Ag₂Zn₂F₇ (Fd3̄m) / r2SCAN meta-GGA (remark: the magnetic order is undecided) / highest magnetic moment on any atom 0.34 Bohr magnetons / μ_0M_s 0.08 T / abs((N_↑ − N_↓)/(N_↑ + N_↓)) at EF 100 % / FM stabilisation energy against the most favourable competing order 6 meV per magnetic atom
(101̄) W₄B₃ surface (Pc) / r2SCAN meta-GGA / E_surf 3.3 J m-2
SrCu₇O₁₂ (Im3̄) / r2SCAN meta-GGA / highest magnetic moment on any atom 0.57 Bohr magnetons / μ_0M_s 0.00 T / abs((N_↑ − N_↓)/(N_↑ + N_↓)) at EF 0.00 % / FM stabilisation energy against the most favourable competing order -31 meV per magnetic atom
(001) Rb₃Ca₂F₇ surface (I4/mmm) / r2SCAN meta-GGA / E_surf 0.2 J m-2
CsBiNb₂O₇ (Pmc2₁) / HSE06 hybrid DFT / calculated minimum direct energy gap 4.11 eV
NbPtGe (Pnma) / r2SCAN meta-GGA / bulk modulus K 204 GPa
Hf2Ti3Si4 (P41212) / r2SCAN meta-GGA / bulk modulus K 158 GPa
Mg₂MoO₄ (P4₁22) / r²SCAN+U / total magnetic moment per atom 0.0 μ_B/atom
Ta₇Nb₈PtC₁₆ (P1̄) / r2SCAN meta-GGA / volume per atom 11 Å^3/atom
Cd₈Si₈Sb₁₅N (C2) / HSEsol / volumetric mass density 5.55 g cm⁻³ / energy above the lowest-energy combination of other phases 149 meV atom⁻¹
Al₂SnO₅ (Cmcm) / HSE06 hybrid DFT / calculated minimum direct energy gap 5.22 eV
Pr₄C₂Br₅ (C2/m) / r²SCAN+rVV10 / volumetric mass density 5.47 g cm⁻³ / energy above the lowest-energy combination of other phases -7 meV atom⁻¹ / density of states at the Fermi level 0.16 per eV per atom
double perovskite Cs2NaScCl6 (Fm-3m) / HSE06 hybrid DFT / calculated minimum direct energy gap 5.54 eV / calculated energy gap including spin-orbit interaction 5.52 eV
Ag₃CuS₂ (I4₁/a) / r2SCAN meta-GGA / heat of formation -0.1 eV per atom
Sc₅S₆ (C2/m) / r²SCAN+rVV10 / volume per atom 19 Å^3/atom
(112) La₂ZnBi₄ surface (P4̄m2) / r²SCAN+rVV10 / WF 4.1 eV
magnesium zirconate (MgZrO₃) (R3c) / r2SCAN meta-GGA / volumetric mass density 4.74 g cm⁻³ / energy above the lowest-energy combination of other phases 49 meV atom⁻¹ / cohesive energy Ec 6.56 eV per atom
SmNi₂Sn₂ (P4/nmm) / r2SCAN meta-GGA (remark: 4f moments left out) / total magnetic moment per atom 0.0 μ_B/atom
ErAlGeO₅ (Pbam) / r2SCAN meta-GGA (remark: 4f moments left out) / total magnetic moment per atom 0.0 μ_B/atom
Ag2CuPS4 (I-4) / an optimally tuned hybrid with spin-orbit coupling / calculated band gap Eg 2.6 eV
Hf2InC MAX phase (P63/mmc) / r2SCAN meta-GGA / elongation ratio of the Wulff shape 1.02 / flatness of the Wulff polyhedron 1 / dominant facet family's share of the equilibrium crystal shape (ECS) area 44 % / area-averaged γ of the equilibrium crystal shape (ECS) 1.97 J m-2 / energy of formation for a particle 5 nanometres in size -0.541 eV per atom / Wulff shape sphericity Ψ 0.93
MgCd3(CO3)4 (R-3) / r²SCAN+rVV10 / self-trapped hole level depth 1.37 eV / STH binding energy 0.57 eV
Ti₂AsTe₂ (R3̄m) / optB86b-vdW / volumetric mass density 6.26 g cm⁻³ / energy above the lowest-energy combination of other phases -9 meV atom⁻¹ / density of states at the Fermi level 0.50 per eV per atom
CdZn₄Te₅ (P3m1), copper-for-zinc substitution (Cu(Zn)) / r²SCAN+rVV10, against HSE06's band edges / acceptor level above the VBM 0.44 eV / distance of the deepest charge transition level from the closer band edge 0.44 eV